formula	space group	case	theory	remark	result
hexagonal TaMoN₂	P6̄m2	-	DFT (PBE)	-	density of states N(E) averaged over approximately EF ± 0.2 eV 0.568 states/eV per atom; average Fermi velocity 3.322 10⁵ m/s
orthorhombic NiCo₂Fe₃	Cmmm	under uniaxial strain of -1% in the [010] direction	DFT (PBE)	-	density of states N(E) averaged over approximately EF ± 0.2 eV 0.948 states/eV per atom; spin polarization near EF -72.13 %; max. atomic spin moment ms 2.731 μB; ΔE vs. the undeformed cell 0.137 meV/atom; uniaxial stress (tension positive) -0.945 GPa
rhombohedral Ga₂PSb	R3̄m	using the In₂PSb cell parameters	WC	-	density of states N(E) averaged over approximately EF ± 0.2 eV 0.545 states/eV per atom; average Fermi velocity 7.768 10⁵ m/s
WNbTe₄	-	2D sheet, biaxial strain ε∥ = -1.5%	r2SCAN meta-GGA	-	density of states N(E) averaged over approximately EF ± 0.2 eV 0.566 states/eV per atom; ΔE vs. the undeformed cell 4.671 meV/atom; average in-plane stress σ2D (+ tensile, − compressive) -1.408 N/m
orthorhombic NiCoIrSi₆	Imm2	-	DFT (PBEsol)	-	density of states N(E) averaged over approximately EF ± 0.2 eV 0.262 states/eV per atom
trigonal SnPdNiAu	P3m1	-	r2SCAN meta-GGA	doubtful: the k-mesh, or the interpolation on it, may be too coarse	density of states N(E) averaged over approximately EF ± 0.2 eV 0.454 states/eV per atom
tetragonal NbTa₃HfC₅	I4mm	+1.5% biaxial strain parallel to (100), zero out-of-plane strain	DFT (PBEsol)	-	density of states N(E) averaged over approximately EF ± 0.2 eV 0.316 states/eV per atom; ΔE vs. the undeformed cell 11.71 meV/atom; mean in-plane stress (negative in compression) 10.88 GPa
orthorhombic Sn₂CuMgH₆	Amm2	-	r2SCAN meta-GGA	-	density of states N(E) averaged over approximately EF ± 0.2 eV 0.122 states/eV per atom